Nb4Si2S8Cl3F3 in R3m by vdW-DF3-opt2 => net spin moment 0.00 μ_B/atom
BaLaAlTiO<sub>6</sub> in R3, no. 146 by r2SCAN meta-GGA => net spin moment 0.00 μ_B/atom